According to r²SCAN, the (100) surface of ZrVCu4 [F-43m] has a workfunction of 4.01 eV.
At the r²SCAN level, the (112) surface of Ti2RuCu2 [I4/mmm] shows a workfunction of 3.88 eV.